First-principles data

MoP in P-6m2, substrate-free layer, 1.13 nm thick, parallel to the (11-20) plane, 7 atomic layers, with 5.6 Cl atoms/nm² adsorbed in an ordered layer on the top face, 300 K, current along [0001]; PBEsol + non-self-consistent spin-orbit coupling on rescaled r2SCAN geometries (remark: not checked against measurements; functionals differ widely on its moments; the adsorbed atoms are so close that they probably repel and overlap; run without spin, though it may be magnetic); ballistic conductance per width (Fermi level shifted by -0.2 eV): 6.22 G₀/nm; ballistic conductance per width (Fermi level shifted by -0.1 eV): 6.08 G₀/nm; ballistic conductance per width (Fermi level shifted by +0.1 eV): 6.71 G₀/nm; ballistic conductance per width (Fermi level shifted by +0.2 eV): 6.73 G₀/nm
IrSi in Pnma, P migration by the interstitial mechanism, at rest P takes a site of Si and pushes that atom out; r2SCAN+rVV10 on rescaled r2SCAN geometries (remark: not checked against measurements; the lowest interstitial has a host atom off its site, which may take a high barrier to reach; in the undisturbed crystal it would dissolve less, bind to vacancies more strongly and perhaps move faster; one hop wasn't confirmed by a DFT saddle, so a barrier may be higher); migration barrier for diffusion within the (001) plane (without zero-point energy): 1.68 eV; migration barrier for diffusion within the (001) plane (with zero-point energy from r2SCAN): 1.67 eV
amorphous ternary oxide containing indium and gallium in a mole ratio of 1 to 5, Ga atom (bonded to 5 O; to 4 O without the defect; 3.34 Å from the defect) at an O vacancy (charge +2; the missing O was bonded to 3 Ga; nearest metals Ga at 1.8 Å, Ga at 2.0 Å, Ga at 2.3 Å, Ga at 2.5 Å and Ga at 3.2 Å); DFT-r2SCAN (remark: not checked against measurements; a learned potential made the glass; includes a lasting rearrangement of the glass; without the cell's charged background, about 0.2 eV higher per unit of positive charge; with the core hole its sign may differ); initial-state Ga 1s binding-energy shift (relative to its element's mean in the defect-free film): -0.17 eV; initial-state Ga 1s binding-energy shift (relative to the same atom without the defect): 0.06 eV
AlAs:C (F-43m, N_C = 6.8×10²⁰ cm⁻³, 3.12% of Al sites), periodic array of neutral dopants, at the undoped r2SCAN lattice, no spin-orbit coupling; HSE06 on r2SCAN geometries (remark: not checked against measurements); calculated mean energy of the minority-spin impurity band in the gap (above the valence band edge): 1.79 eV; calculated bottom of the minority-spin impurity band in the gap (above the valence band edge): 1.41 eV; calculated top of the minority-spin impurity band in the gap (above the valence band edge): 1.91 eV; filling of the minority-spin impurity band in the gap: 0.0 %; share on C of the minority-spin impurity band in the gap: 22 %; share on C's neighbors of the minority-spin impurity band in the gap: 36 %